- hexagonal Ti (P63/mmc), freestanding 1.86 nm thick membrane with (0001) surface orientation, made, at 300 K, for charge transport in the [11-20] direction in a slab of 8 atomic planes: PBEsol on rescaled r²SCAN geometries (remark: not checked against measurements; functionals differ widely on its moments) ballistic conductance per unit width for a Fermi level shift of -0.2 eV 18.9 G₀/nm, ballistic conductance per unit width for a Fermi level shift of -0.1 eV 18.8 G₀/nm, ballistic conductance per unit width for a Fermi level shift of +0.1 eV 21.5 G₀/nm, ballistic conductance per unit width for a Fermi level shift of +0.2 eV 24.1 G₀/nm
- orthorhombic HfSi2 (Cmcm), freestanding 1.89 nm thick membrane with (110) surface orientation, made, 32-layer slab, Si-terminated on both sides, outermost Si–Si interlayer spacing 0.38 Å before relaxation, transport along [1-10] at 300 K: r2SCAN (remark: not checked against measurements) Sharvin conductance per unit width 4.26 G₀/nm, G_ballistic/A 0.174 ×10¹⁵ S/m², ratio of ballistic conductance per cross-sectional area to that of the bulk 0.719, fraction of bulk conductivity at the same constant scattering time 0.425
- hexagonal Os (P63/mmc), freestanding 1.08 nm thick membrane with (0001) surface orientation, made, 5 atomic layers thick, top surface covered by an ordered chlorine overlayer at 7.7 atoms nm⁻², T = 300 K, current ∥ [11-20]: PBEsol + non-self-consistent spin-orbit coupling on rescaled r²SCAN geometries (remark: not checked against measurements; the adsorbed atoms are so close that they probably repel and overlap) ballistic conductance per unit width for a Fermi level shift of -0.2 eV 13.6 G₀/nm, ballistic conductance per unit width for a Fermi level shift of -0.1 eV 14.0 G₀/nm, ballistic conductance per unit width for a Fermi level shift of +0.1 eV 15.1 G₀/nm, ballistic conductance per unit width for a Fermi level shift of +0.2 eV 16.1 G₀/nm
- trigonal Pd2Al3 (P-3m1), freestanding 0.44 nm thick membrane with (10-10) surface orientation, made, thickness 4 atomic layers, two Al-terminated surfaces, T = 300 K, I ∥ [1-210]: RPBE on rescaled r²SCAN geometries (remark: not checked against measurements) Sharvin conductance per unit width 3.27 G₀/nm, G_ballistic/A 0.569 ×10¹⁵ S/m², ratio of ballistic conductance per cross-sectional area to that of the bulk 1.04, fraction of bulk conductivity at the same constant scattering time 0.747
- tetragonal Ru2Al3 (I4/mmm), freestanding 0.65 nm thick membrane with (110) surface orientation, made, at 300 K, for charge transport in the [1-1-1] direction in a slab of 3 atomic planes: PBEsol on rescaled r²SCAN geometries (remark: not checked against measurements) ballistic conductance per unit width for a Fermi level shift of -0.2 eV 3.89 G₀/nm, ballistic conductance per unit width for a Fermi level shift of -0.1 eV 4.46 G₀/nm, ballistic conductance per unit width for a Fermi level shift of +0.1 eV 4.47 G₀/nm, ballistic conductance per unit width for a Fermi level shift of +0.2 eV 4.53 G₀/nm
- Ni2Al3 (P-3m1), free-standing 0.76 nm thick (10-10) film, 7 atomic layers, both faces Al-terminated, 300 K, current along [0001]: PBEsol on rescaled r²SCAN geometries (remark: not checked against measurements) Sharvin conductance per unit width 3.36 G₀/nm, G_ballistic/A 0.342 ×10¹⁵ S/m², ratio of ballistic conductance per cross-sectional area to that of the bulk 0.740, fraction of bulk conductivity at the same constant scattering time 0.602
- cubic TaC (Fm-3m), freestanding 0.39 nm thick membrane with (111) surface orientation, made, thickness 3 atomic layers, two Ta-terminated surfaces, T = 300 K, I ∥ [10-1]: PBEsol + non-self-consistent spin-orbit coupling on rescaled r²SCAN geometries (remark: not checked against measurements) Sharvin conductance per unit width 4.68 G₀/nm, G_ballistic/A 0.943 ×10¹⁵ S/m², ratio of ballistic conductance per cross-sectional area to that of the bulk 0.873, fraction of bulk conductivity at the same constant scattering time 0.309
- cubic Al2Sc (Fd-3m), freestanding 0.36 nm thick membrane with (110) surface orientation, made, thickness 3 atomic layers, two Al-terminated surfaces, T = 300 K, I ∥ [1-10]: PBEsol on rescaled r²SCAN geometries (remark: not checked against measurements) ballistic conductance per unit width for a Fermi level shift of -0.2 eV 5.27 G₀/nm, ballistic conductance per unit width for a Fermi level shift of -0.1 eV 5.26 G₀/nm, ballistic conductance per unit width for a Fermi level shift of +0.1 eV 3.61 G₀/nm, ballistic conductance per unit width for a Fermi level shift of +0.2 eV 3.03 G₀/nm
- Co (P63/mmc), free-standing 1.19 nm thick (0001) film, 6 atomic layers, with 9.6 F atoms/nm² adsorbed in an ordered layer on the top face, 300 K, current along [1-100]: r²SCAN on rescaled PBEsol geometries (remark: not checked against measurements) ballistic conductance per unit width for a Fermi level shift of -0.2 eV 13.6 G₀/nm, ballistic conductance per unit width for a Fermi level shift of -0.1 eV 13.4 G₀/nm, ballistic conductance per unit width for a Fermi level shift of +0.1 eV 14.8 G₀/nm, ballistic conductance per unit width for a Fermi level shift of +0.2 eV 15.9 G₀/nm
- cubic CoSi (P213), freestanding 0.62 nm thick membrane with (110) surface orientation, made, 12 layers, Si on both surfaces, cut plane 0.58 Å above the next Co/Si layer, 3.7 H per nm² as an ordered adlayer on the top surface, 300 K, current in the [1-10] direction: RPBE on rescaled r²SCAN geometries (remark: not checked against measurements; functionals differ widely on its moments) Sharvin conductance per unit width 2.00 G₀/nm, G_ballistic/A 0.246 ×10¹⁵ S/m², ratio of ballistic conductance per cross-sectional area to that of the bulk 3.26, fraction of bulk conductivity at the same constant scattering time 3.56, ratio of majority-spin to total ballistic conductance 77 %, G_bal/G_bal,clean along the same crystal direction 0.722
- NbAs (I41md), free-standing 0.69 nm thick (100) film, 4 atomic layers, with 2.4 Cl atoms/nm² adsorbed in an ordered layer on the top face, 300 K, current along [001]: PBEsol + non-self-consistent spin-orbit coupling on rescaled r²SCAN geometries (remark: not checked against measurements; a slightly lower magnetic state may exist) Sharvin conductance per unit width 1.57 G₀/nm, G_ballistic/A 0.177 ×10¹⁵ S/m², ratio of ballistic conductance per cross-sectional area to that of the bulk 8.79, fraction of bulk conductivity at the same constant scattering time 6.56
- Au (Fm-3m), free-standing 1.19 nm thick (111) film, 5 atomic layers, with 6.8 O atoms/nm² adsorbed in an ordered layer on the top face, 300 K, current along [1-21]: PBEsol + non-self-consistent spin-orbit coupling on rescaled r²SCAN geometries (remark: not checked against measurements; partly reconstructed from the ideal cut) ballistic conductance per unit width for a Fermi level shift of -0.2 eV 9.73 G₀/nm, ballistic conductance per unit width for a Fermi level shift of -0.1 eV 9.65 G₀/nm, ballistic conductance per unit width for a Fermi level shift of +0.1 eV 9.14 G₀/nm, ballistic conductance per unit width for a Fermi level shift of +0.2 eV 9.31 G₀/nm
- RhSi (Pnma), free-standing 0.93 nm thick (010) film, 6 atomic layers, 300 K, current along [100]: RPBE on rescaled r²SCAN geometries (remark: not checked against measurements) Sharvin conductance per unit width 3.02 G₀/nm, G_ballistic/A 0.250 ×10¹⁵ S/m², ratio of ballistic conductance per cross-sectional area to that of the bulk 2.16, fraction of bulk conductivity at the same constant scattering time 3.70
- hexagonal VSi2 (P6222), freestanding 1.9 nm thick membrane with (0001) surface orientation, made, at 300 K, for charge transport in the [10-10] direction in a slab of 9 atomic planes: RPBE on rescaled r²SCAN geometries (remark: not checked against measurements) ballistic conductance per unit width for a Fermi level shift of -0.2 eV 7.74 G₀/nm, ballistic conductance per unit width for a Fermi level shift of -0.1 eV 6.86 G₀/nm, ballistic conductance per unit width for a Fermi level shift of +0.1 eV 7.64 G₀/nm, ballistic conductance per unit width for a Fermi level shift of +0.2 eV 7.43 G₀/nm
- OsSi (Pm-3m), free-standing 1.25 nm thick (110) film, 6 atomic layers, 300 K, current along [001]: PBEsol + non-self-consistent spin-orbit coupling on rescaled r²SCAN geometries (remark: not checked against measurements) ballistic conductance per unit width for a Fermi level shift of -0.2 eV 11.3 G₀/nm, ballistic conductance per unit width for a Fermi level shift of -0.1 eV 11.2 G₀/nm, ballistic conductance per unit width for a Fermi level shift of +0.1 eV 10.5 G₀/nm, ballistic conductance per unit width for a Fermi level shift of +0.2 eV 9.37 G₀/nm
- orthorhombic Ru2Si (Pnma), freestanding 0.7 nm thick membrane with (100) surface orientation, made, 16 atomic layers thick, terminated on each side by Ru 0.18 Å above the next Si plane before relaxation, current in the [001] direction at 300 K: RPBE on rescaled r²SCAN geometries (remark: not checked against measurements; functionals differ widely on its moments) Sharvin conductance per unit width 3.22 G₀/nm, G_ballistic/A 0.352 ×10¹⁵ S/m², ratio of ballistic conductance per cross-sectional area to that of the bulk 0.660, fraction of bulk conductivity at the same constant scattering time 0.365
- cubic HfN (Fm-3m), freestanding 1.12 nm thick membrane with (110) surface orientation, made, at 300 K, for charge transport in the [001] direction in a slab of 7 atomic planes: RPBE on rescaled r²SCAN geometries (remark: not checked against measurements) Sharvin conductance per unit width 11.3 G₀/nm, G_ballistic/A 0.775 ×10¹⁵ S/m², ratio of ballistic conductance per cross-sectional area to that of the bulk 0.744, fraction of bulk conductivity at the same constant scattering time 0.540, ratio of majority-spin to total ballistic conductance 50 %
- orthorhombic TiSi2 (Fddd), freestanding 0.62 nm thick membrane with (010) surface orientation, made, j ∥ [10-1], 300 K, a < b < c setting, 9 layers of atoms, top and bottom cleaved 0.72 Å beyond the next Ti layer to expose Si, top covered with an ordered array of 4.9 F adatoms per nm²: PBEsol on rescaled r²SCAN geometries (remark: not checked against measurements) ballistic conductance per unit width for a Fermi level shift of -0.2 eV 3.07 G₀/nm, ballistic conductance per unit width for a Fermi level shift of -0.1 eV 2.37 G₀/nm, ballistic conductance per unit width for a Fermi level shift of +0.1 eV 2.49 G₀/nm, ballistic conductance per unit width for a Fermi level shift of +0.2 eV 3.24 G₀/nm
- hexagonal Ru (P63/mmc), freestanding 0.68 nm thick membrane with (11-20) surface orientation, made, 5 atomic layers thick, top surface covered by an ordered fluorine overlayer at 5 atoms nm⁻², T = 300 K, current ∥ [1-100]: RPBE on rescaled r²SCAN geometries (remark: not checked against measurements; functionals differ widely on its moments) Sharvin conductance per unit width 5.89 G₀/nm, G_ballistic/A 0.667 ×10¹⁵ S/m², ratio of ballistic conductance per cross-sectional area to that of the bulk 0.482, fraction of bulk conductivity at the same constant scattering time 0.159, ratio of majority-spin to total ballistic conductance 51 %, G_bal/G_bal,clean along the same crystal direction 0.747
- TaN (Fm-3m), free-standing 2.92 nm thick (111) film, 23 atomic layers, both faces Ta-terminated, 300 K, current along [1-21]: RPBE on rescaled r²SCAN geometries (remark: not checked against measurements) Sharvin conductance per unit width 34.4 G₀/nm, G_ballistic/A 0.904 ×10¹⁵ S/m², ratio of ballistic conductance per cross-sectional area to that of the bulk 0.557, fraction of bulk conductivity at the same constant scattering time 0.386
- tetragonal CuAl2 (I4/mcm), freestanding 1.12 nm thick membrane with (101) surface orientation, made, 18 atomic layers thick, terminated on each side by Al 0.34 Å above the next Cu plane before relaxation, ordered top-side H adsorption at 4.3×10¹⁴ atoms/cm², [1-1-1] transport at 300 K: PBEsol on rescaled r²SCAN geometries (remark: not checked against measurements) ballistic conductance per unit width for a Fermi level shift of -0.2 eV 7.72 G₀/nm, ballistic conductance per unit width for a Fermi level shift of -0.1 eV 7.91 G₀/nm, ballistic conductance per unit width for a Fermi level shift of +0.1 eV 6.81 G₀/nm, ballistic conductance per unit width for a Fermi level shift of +0.2 eV 7.24 G₀/nm
- Nb (Im-3m), free-standing 1.17 nm thick (110) film, 5 atomic layers, with 6.4 N atoms/nm² adsorbed in an ordered layer on the top face, 300 K, current along [001]: PBEsol on rescaled r²SCAN geometries (remark: not checked against measurements; functionals differ widely on its moments) ballistic conductance per unit width for a Fermi level shift of -0.2 eV 20.3 G₀/nm, ballistic conductance per unit width for a Fermi level shift of -0.1 eV 20.7 G₀/nm, ballistic conductance per unit width for a Fermi level shift of +0.1 eV 19.2 G₀/nm, ballistic conductance per unit width for a Fermi level shift of +0.2 eV 18.3 G₀/nm
- cubic ScAl (Pm-3m), freestanding 3.1 nm thick membrane with (110) surface orientation, made, at 300 K, for charge transport in the [1-10] direction in a slab of 13 atomic planes: PBEsol on rescaled r²SCAN geometries (remark: not checked against measurements) Sharvin conductance per unit width 15.0 G₀/nm, G_ballistic/A 0.377 ×10¹⁵ S/m², ratio of ballistic conductance per cross-sectional area to that of the bulk 0.990, fraction of bulk conductivity at the same constant scattering time 0.820
- hexagonal TaSi2 (P6222), freestanding 1.13 nm thick membrane with (10-11) surface orientation, made, 29-layer slab, Si-terminated on both sides, outermost Si–Si interlayer spacing 0.67 Å before relaxation, transport along [11-2-3] at 300 K: r2SCAN (remark: not checked against measurements) Sharvin conductance per unit width 4.03 G₀/nm, G_ballistic/A 0.276 ×10¹⁵ S/m², ratio of ballistic conductance per cross-sectional area to that of the bulk 0.738, fraction of bulk conductivity at the same constant scattering time 0.346